monoclinic Li₃GeTeSe₂ in #14
functional: r2SCAN+rVV10
calculated direct band gap: 2.11 eV

Hf8CuAu3 in P4/mmm, (001) surface
functional: r2SCAN
γ_surf: 1.6 J/m2

(100)-oriented tetragonal lead lutetium selenide PbLu₄Se₃ surface in #139
functional: r2SCAN+rVV10
γ_surf: 0.7 J/m2

(001)-oriented triclinic lithium dimolybdate surface in #2
functional: r2SCAN+U+rVV10
γ_surf: 0.5 J/m2